First-principles data

## amorphous Si28B24N54C8H10 cell representing SiBCN with 8 at.% H, reaction Si-N + H2 → Si-H + H-N of one molecule with one Si-N bond, at one 1.86 Å bond picked for a low transition state, with the attacked Si bonded to 3 N and 1 C, and the leaving N to 3 Si at angles of 107° and 119° to the bond
r2SCAN+rVV10 results
remark: not checked against measurements; the glass is a bond-switching model; this glass's gap and easiest reactions may be those of defects
pre-reactive complex energy relative to the separated reactants (free molecule and empty glass): 0.00 eV

## fluorinated silicate glass (SiOF) containing 7 at.% F (Si36F8O68 cell), reaction Si-O + HCl → Si-Cl + H-O of one molecule with one Si-O bond, at one 1.59 Å bond picked as typical, with the attacked Si bonded to 1 F and 3 O, and the leaving O to 2 Si at an angle of 153° to the bond
rev-vdW-DF2 on r2SCAN+rVV10 geometries results
remark: not checked against measurements; the glass is a bond-switching model
pre-reactive complex energy relative to the separated reactants (free molecule and empty glass): -0.25 eV

## porous OSG (SiCOH) with CH3/Si = 2/3 (Si27C18O45H54 cell), reaction Si-CH3 + HF → Si-F + CH4 of one molecule with one Si-CH3 bond, at one 1.84 Å bond picked for a low transition state, with the attacked Si bonded to O at 1.62, O at 1.62, O at 1.63 and C at 1.84 Å, and the leaving C to H at 1.09, H at 1.09, H at 1.10 and Si at 1.84 Å at angles of 110°, 111° and 111° to the bond
rev-vdW-DF2 on r2SCAN+rVV10 geometries results
remark: not checked against measurements; the glass is a bond-switching model
pre-reactive complex energy relative to the separated reactants (free molecule and empty glass): -0.44 eV

## amorphous Si40O40N18C10H14 cell representing SiOCN with 11 at.% H, reaction Si-N + H2O → Si-OH + H-N of one molecule with one Si-N bond, at one 1.76 Å bond picked as typical, with the attacked Si bonded to 2 O and 2 N, and the leaving N to 3 Si at angles of 119° and 124° to the bond
PBE0-D3(BJ) on r2SCAN+rVV10 geometries results
remark: not checked against measurements; the glass is a bond-switching model; includes a lasting rearrangement of the glass
pre-reactive complex energy relative to the separated reactants (free molecule and empty glass): -0.56 eV

## amorphous GeO2, reaction Ge-O + H2O → Ge-OH + H-O of one molecule with one Ge-O bond, at one 1.75 Å bond picked as typical, with the attacked Ge bonded to 4 O, and the leaving O to 2 Ge at an angle of 132° to the bond
r2SCAN on r2SCAN+rVV10 geometries results
remark: not checked against measurements; a learned potential made the glass; other bonds change too
pre-reactive complex energy relative to the separated reactants (free molecule and empty glass): -0.48 eV

## a-SiO2, reaction Si-O + H2 → Si-H + H-O of one molecule with one Si-O bond, at one 1.64 Å bond picked for a low product, with the attacked Si bonded to 4 O, and the leaving O to 2 Si at an angle of 157° to the bond
PBE0-D3(BJ) on r2SCAN+rVV10 geometries results
remark: not checked against measurements; a learned potential made the glass
pre-reactive complex energy relative to the separated reactants (free molecule and empty glass): 0.08 eV

## a-SiO2 (1 OH per 6 Si, Si36O75H6 supercell), reaction Si-O + H2O → Si-OH + H-O of one molecule with one Si-O bond, at one 1.62 Å bond picked as typical, with the attacked Si bonded to 4 O, and the leaving O to 2 Si at an angle of 131° to the bond
rev-vdW-DF2 on r2SCAN+rVV10 geometries results
remark: not checked against measurements; the glass is a bond-switching model
pre-reactive complex energy relative to the separated reactants (free molecule and empty glass): -0.26 eV

## BPSG with an atomic ratio B:P:Si = 3:2:14 (modeled as Si28B6P4O75), reaction Si-O + NH3 → Si-NH2 + H-O of one molecule with one Si-O bond, at one 1.66 Å bond picked for a low transition state, with the attacked Si bonded to 4 O, and the leaving O to 1 P and 1 Si at an angle of 123° to the bond
rev-vdW-DF2 on r2SCAN+rVV10 geometries results
remark: not checked against measurements; the glass is a bond-switching model; other bonds change too; includes a lasting rearrangement of the glass
pre-reactive complex energy relative to the separated reactants (free molecule and empty glass): -0.68 eV